When Cr1 F6 Rb1 (R-3, #148) (biaxially strained by -2.4% in the (0001) plane) is calculated with r2SCAN meta-GGA (remark: without LO-TO splitting), the highest phonon wavenumber at q = 0 (without LO–TO splitting) is 665 cm-1. When N3 Ti2 V2 (C2/m, #12) is calculated with MACE-MPA-0 (machine-learned potential), the incompressibility is 211 GPa. When ordered Sn0.5Ge0.5Te (Pm, #6) is calculated with rVV10, the volume per atom is 35 Å³/atom. We ran HISS on Ge1 Hg2 O4 (Fddd, #70) and found that its theoretical bandgap energy is 3.2 eV. We ran DFT-LDA on In2GaP3 (P3m1) and found that its ΔH_f is -0.3 eV/atom. We ran r2SCAN meta-GGA on Y2LuGaN (P4/mmm) (on the lattice of Y2ScGaN) and found that its mean nearest-neighbor separation is 2.475 Å and its Lu-site bond length averaged over the 2 nearest neighbours is 2.204 Å. When Ge2 Mg1 (R-3m, #166) is calculated with DFT-LDA, the volume per atom is 20 Å³/atom. When HgTe (P42/mnm) (+1.5% biaxial strain in the (001) plane) is calculated with DFT-LDA, the lowest optical phonon frequency at Γ (imaginary shown as negative) is 15.72 cm-1.